{"formula": "AlAu2Zr", "sg": "P4/mmm", "xc": "MS1", "remark": "doubtful", "average DOS within approximately ±0.2 eV of the Fermi level [states/eV per atom]": 0.615, "average Fermi velocity [10⁵ m/s]": 5.792}